r2SCAN on r2SCAN+rVV10 geometries predicts that a surface Ir atom (bonded to O and 9 Ir, and to Ga of the adsorbate; 1.2 Å below the adsorbate-free surface's top heavy atom; one of 2 alike) beside reacted GaCl3 (split into Cl2Ga (on Ir) and Cl (on Ir)) on Ir(111), with a quarter layer of O in fcc hollows (2×2) (coverage 0.98 per nm²) (remark: other products may be lower) has a ground-state QTAIM charge of Ir of 0.07 e and a final-state partial charge on Ir from Bader analysis, including the charge of the core hole of -0.08 e.
DFT-r2SCAN predicts that vacancy-assisted iridium migration in WC (tungsten carbide) in P-6m2, #187 (on the C sublattice, in a pair with one C vacancy) has a Bader atomic charge of iridium in the transition-state configuration of -1.27 e, a magnetic moment of Ir at the transition state of 0 μB, a relaxation volume ΔV_rel at the transition state of 16.8 Å3, a d_min(Ir-C) at the TS of 2.19 angstrom and a d_min(Ir-W) at the TS of 2.29 angstrom.
DFT-r2SCAN predicts that vacancy-assisted iridium migration in NbSi2 (niobium disilicide) in P6222, #180 (on the Nb sublattice, in a pair with one Nb vacancy) has a Q_Bader(Ir), lowest-energy state of -1.26 e, a magnetic moment of Ir in the lowest-energy state of 0 μB, a relaxation volume in the lowest-energy state of -10.3 Å3, a d_min(Ir-Si) in the lowest-energy configuration of 2.55 angstrom and a d_min(Ir-Nb) in the lowest-energy configuration of 3.20 angstrom.